{"formula": "Pr5Sn3", "sg": "P6_3/mcm, No. 193", "case": "(10-11) surface plane, top layer half a layer of Pr, then Sn, Pr, PrSn, Pr, Sn and 2 Pr", "xc": "r2SCAN meta-GGA", "electron work function [eV]": 3.08}
{"formula": "K2GeSe3", "sg": "P-1, No. 2", "case": "point defect V(Se), 2i Wyckoff site with reduced coordinates (0.37, 0.81, 0.92)", "xc": "r²SCAN+rVV10 with HSE06 band edges", "remark": "further charges may be stable", "zero-phonon line (ZPL) for electron capture at q = +1 [eV]": 2.01, "relaxation energy E_rel (electron capture, initial charge +1) [eV]": 0.76, "mean phonon energy Eph for capture of an electron by the +1 charge state [meV]": 24, "lower limit of the Huang-Rhys parameter for electron capture at q = +1": 31.7, "classical barrier height Eb for radiationless electron capture at defect charge +1 [eV]": 0.51, "luminescence peak if a centre of charge +1 captures an electron radiatively [eV]": 1.25}